DFT results

| Formula | Space group | Case | Functional | Remark | ⟨m$_{h}$*⟩ (HSE06) [m0] | experimental value |
|---|---|---|---|---|---|---|
| Ga$_{2}$Mg$_{2}$SrN$_{4}$ | P4/m | carriers: holes | HSE06 with spin-orbit coupling where it matters, averaged at 300 K, over all directions | - | 1.79 | - |
| Ga$_{2}$GeS$_{4}$ | C2/m | - | HSE06 with spin-orbit coupling where it matters, averaged at 300 K, over all directions | - | 0.31 | - |
| ordered AgGaTe$_{1.5}$Se$_{0.5}$ | C2 | - | HSE06 with spin-orbit coupling where it matters, averaged at 300 K, over all directions | - | 0.39 | - |
| Ga2SiS | I-42d | - | HSE06 with spin-orbit coupling where it matters, averaged at 300 K, over all directions | - | 0.76 | - |
| Cu$_{2}$BaTe$_{2}$ | Pnma | - | HSE06 with spin-orbit coupling where it matters, averaged at 300 K, over all directions | - | 0.44 | - |
| ordered PbTe$_{0.5}$S$_{0.5}$ | R-3m | - | HSE06 with spin-orbit coupling where it matters, averaged at 300 K, over all directions | - | 0.08 | - |
| AgAl3As2Se2 | P-4m2 | - | HSE06 with spin-orbit coupling where it matters, averaged at 300 K, over all directions | - | 0.92 | - |
| 4H-Ge | - | - | HSE06 with spin-orbit coupling where it matters, averaged at 300 K, over all directions | - | 0.30 | Ge (Fd-3m): hole mass = 0.28 m_e (298 K) |
| CdCa$_{2}$P$_{2}$ | Cmc2$_{1}$ | - | HSE06 with spin-orbit coupling where it matters, averaged at 300 K, over all directions | - | 0.50 | - |
| CdP2 | Pna21 | - | HSE06 with spin-orbit coupling where it matters, averaged at 300 K, over all directions | - | 0.62 | - |
| FeSi-type RuSi | P213 | - | HSE06 with spin-orbit coupling where it matters, averaged at 300 K, over all directions | - | 1.21 | - |
| BaCaSn | Pnma | - | HSE06 with spin-orbit coupling where it matters, averaged at 300 K, over all directions | - | 0.66 | - |
| In$_{3}$CuSb$_{2}$Te$_{2}$ | P-4m2 | - | HSE06 with spin-orbit coupling where it matters, averaged at 300 K, over all directions | - | 0.41 | - |
| ZnAu2SnTeS3 | Cm | - | HSE06 with spin-orbit coupling where it matters, averaged at 300 K, over all directions | - | 0.86 | - |
| SnIn$_{2}$ZnO$_{6}$ | R3 | - | HSE06 with spin-orbit coupling where it matters, averaged at 300 K, over all directions | - | 4.29 | - |
| Cd$_{2}$SrP$_{2}$ | P-3m1 | - | HSE06 with spin-orbit coupling where it matters, averaged at 300 K, over all directions | - | 0.48 | - |
| InCd$_{2}$AgS$_{4}$ | Pmn2$_{1}$ | carriers: holes | HSE06 with spin-orbit coupling where it matters, averaged at 300 K, over all directions | - | 1.27 | - |
| InCu$_{2}$BS$_{4}$ | I-4 | - | HSE06 with spin-orbit coupling where it matters, averaged at 300 K, over all directions | - | 1.28 | - |
| SnHgAg$_{2}$Te$_{2}$S$_{2}$ | C2 | - | HSE06 with spin-orbit coupling where it matters, averaged at 300 K, over all directions | - | 0.51 | - |
| FeSbSe | P2$_{1}$/c | - | HSE06 with spin-orbit coupling where it matters, averaged at 300 K, over all directions | - | 0.70 | - |
| Cu$_{3}$BiTe$_{3}$ | R-3 | - | HSE06 with spin-orbit coupling where it matters, averaged at 300 K, over all directions | - | 0.18 | - |
| Tl2CdSnTe4 | I-42m | - | HSE06 with spin-orbit coupling where it matters, averaged at 300 K, over all directions | - | 0.49 | - |
| Zn2SnGeP4 | I-4 | - | HSE06 with spin-orbit coupling where it matters, averaged at 300 K, over all directions | - | 0.51 | - |
| OsBa$_{3}$N$_{3}$ | P6$_{3}$/m | carriers: holes | HSE06 with spin-orbit coupling where it matters, averaged at 300 K, over all directions | without spin-orbit coupling | 1.46 | - |